At the ωB97M-V//ωB97X-D3(BJ) level, the gas-phase dissociation Ir(MeCp)(chd) → Ir(MeCp) + chd (chd: 1,3-cyclohexadiene) (remark: not checked against measurements) shows a BDE(0 K) of 4.83 eV.

According to r2SCAN-D4//ωB97X-D3(BJ), the gas-phase dissociation Al(vinyl) → Al + C2H3 (remark: not checked against measurements) has a BDE(0 K) of 3.16 eV.

At the r2SCAN-D4//ωB97X-D3(BJ) level, the gas-phase dissociation AlH(SiMe3) → Al(SiMe3) + H (remark: not checked against measurements) shows a BDE(0 K) of 2.58 eV.

According to CCSD(T)//ωB97X-D3(BJ), H atom loss from gaseous AlH2(SH) to form AlH(SH) (remark: not checked against measurements) has a BDE(0 K) of 3.57 eV.

At the ωB97M-V//ωB97X-D3(BJ) level, the gas-phase dissociation AlCl3(C2H4) → AlCl2(C2H4) + Cl (remark: not checked against measurements) shows a BDE(0 K) of 4.47 eV.

At the r2SCAN-D4//ωB97X-D3(BJ) level, the gas-phase dissociation AlCl3(thf) → AlCl3 + THF (thf: tetrahydrofuran) (remark: not checked against measurements) shows a BDE(0 K) of 1.59 eV.

At the PBE0-D3(BJ)//ωB97X-D3(BJ) level, the gas-phase dissociation GeH2(iPr) → GeH2 + iPr (remark: not checked against measurements) shows a BDE(0 K) of 1.89 eV.

At the ωB97M-V//ωB97X-D3(BJ) level, Br atom loss from gaseous SnClBr3 to form SnClBr2 (remark: not checked against measurements) shows a BDE(0 K) of 2.90 eV.